optB88-vdW run on 1T-TaS2 [P-3m1], sheet, 4 layers finished: energy of cleavage = 0.50 J/m²
LDA run on BN [P-6m2], freestanding sheet, 1-layer slab finished: energy of cleavage = 0.16 J/m²
PBE+D3(BJ) run on BiSbI6 [R3], freestanding sheet, thickness of 3 layers finished: energy of cleavage = 0.22 J/m²
PBE+D3(BJ) run on Sb2Se3 [Pnma], sheet, 3 layers finished: energy of cleavage = 0.55 J/m²
PBE+D3(BJ) run on MoReS4 [Pm], freestanding sheet, 1-layer slab finished: energy of cleavage = 0.58 J/m²
rev-vdW-DF2 run on CuSnO2 [P4mm], freestanding sheet, thickness of 2 layers finished: energy of cleavage = 0.26 J/m²
PBE+D3(BJ) run on Sn2GeSe6 [R-3], freestanding sheet, thickness of 2 layers finished: energy of cleavage = 0.38 J/m²
LDA run on alpha-GeSe, freestanding sheet, 1-layer slab (remark: doubtful) finished: energy of cleavage = 0.41 J/m²
PBE+D3(BJ) run on W2S3Se [P2/m], freestanding sheet, thickness of 2 layers finished: energy of cleavage = 0.57 J/m²
PBE+D3 run on gamma-InSe, freestanding sheet, 1-layer slab finished: energy of cleavage = 0.29 J/m²
SevenNet-l3i5+D3(BJ) (machine-learned potential) run on InBiPCl [R3m], freestanding sheet, 1-layer slab finished: energy of cleavage = 0.58 J/m²
PBE+D3(BJ) run on ZrTiSe4 [P2/m], freestanding sheet, thickness of 3 layers finished: energy of cleavage = 0.54 J/m²
PET-OMAD-S+D3(BJ) (machine-learned potential) run on P2Se3 [P21/c], freestanding sheet, 1-layer slab finished: energy of cleavage = 0.57 J/m²
rev-vdW-DF2 run on WS2 [P63/mmc], freestanding sheet, thickness of 3 layers finished: energy of cleavage = 0.43 J/m²
PET-OMat-S+D3(BJ) (machine-learned potential) run on SnSSe [Pmn21], freestanding sheet, 1-layer slab finished: energy of cleavage = 0.34 J/m²
PET-OMAD-S+D3(BJ) (machine-learned potential) run on WMoS4 [Pm], sheet, 2 layers finished: energy of cleavage = 0.93 J/m²